Q: What does r²SCAN give for an In atom (neighbours O at 2.08, 2.09, 2.12, 2.14 and 2.19 Å; nearest metal Zn at 3.08 Å; 6.31 Å from the defect) at an O vacancy (charge +1; the missing O was bonded to 1 Ga and 2 Zn; nearest metals Ga at 1.8 Å, Zn at 1.9 Å, Zn at 2.2 Å, Zn at 3.2 Å and Zn at 3.5 Å) in low-density a-InGaZnO₄ model with ρ = 5.53 g·cm⁻³ (remark: not checked against measurements; a learned potential made the glass; this method's Ga and In couplings were 30 to 70% too small in two measured radicals; the isotropic part lacks core polarization; this form is never the stable one in HSE06)?
A: The A_iso(¹¹⁵In) is 86.5 MHz, the principal value of A(¹¹⁵In) with the smallest magnitude is 82.7 MHz, the principal value of A(¹¹⁵In) with the second-largest magnitude is 83.4 MHz and the largest-magnitude eigenvalue of the In-115 hyperfine matrix is 93.5 MHz.